DFT results

Crystal	Space group	Case	Method	Calculated band gap [eV]	measured
TiSn₂O₆	P3̄1m	constrained to the ZrSn₂O₆ lattice	mBJ	2.9	-
Ti2Cu3	P4/nmm	+3.6% biaxial strain in the (001) plane, other dimensions held	HSE06	0.0	-
Co₂V₂O₇	C2/c	-	HSE06	2.9	-
MnCo₂Zn₃	Cmmm	-	r2SCAN	0.0	-
AsSe	P2₁/c	+2% axial strain along [010] at fixed cross-section	HSE06+D3(BJ)	1.9	unstrained AsSe (amorphous): optical gap = 1.55 eV (298 K, glass; edge at 15% transmission, 0.178 cm thick (absorption about 8 cm-1), optical transmission)
Ag₄ZrTe₄	I4̄2m	-	HSE06	2.2	-
SrNiO₂	Cmcm	constrained to the SrZnO₂ lattice	PBEsol+DMFT	3.5	-
Tl₂YBiS₄	P2/m	-	r2SCAN	1.1	-